## cubic AuInZn [F4̄3m]
PET-OMAD-S (machine-learned potential) results
bulk modulus: 81 GPa